We ran PET-OMat-S (machine-learned potential) on La2CrFeO6 [Fm-3m] (remark: not the ground state) and found that its lowest zone-center optical phonon frequency (negative if imaginary) is -240.2 cm⁻¹.
When rutile NiF2 [P42/mnm] (+0.8% uniaxial strain along [110]) is calculated with DFT (PBEsol), the total magnetic moment per atom is 0.00 Bohr magnetons per atom.
When HfSnO4 [P2/c] is calculated with SevenNet-l3i5 (machine-learned potential), the formation energy is -2.58 eV/atom.
We ran r2SCAN meta-GGA on a free-standing 2D crystal of SiP (ε_biax = -1% in plane) and found that its VBM depth below vacuum is 6.07 eV.